r2SCAN meta-GGA run on Ba2Zr3Ir7Pt2Al5(001) slab (Amm2) finished: surface energy = 0.26 J/m²
r2SCAN+U run on MnAuAlO4 (P2/c) finished: bulk modulus = 127 GPa